monoclinic ZrO2 (space group P2_1/c), Y_Zr-F_O complex, charge +1, spin 1/2, on the O site with 3 Zr at a mean 2.09 Å, about C1 symmetry, nucleus: Zr with 7 O at 2.06 to 2.27 Å, 4.3 Å from the atom with the most spin by PBEsol on HSE06 geometries => quadrupole coupling eQVzz/h of ⁹¹Zr -32.1 MHz, net spin on the atom (in its Voronoi cell) -0.001 electrons
ordered Hf0.5Zr0.5O2 (space group Pc), W_Hf-Mg_Hf complex, polar orthorhombic phase, Hf and Zr in alternate (001) planes, charge -1, spin 1/2, about C1 symmetry, nucleus: Zr with 7 O at 2.02 to 2.26 Å, 3.44 Å from the atom with the most spin by r2SCAN on HSE06 geometries (remark: not checked against measurements; the sign means little, as η is near 1) => quadrupole coupling eQVzz/h of ⁹¹Zr -21.9 MHz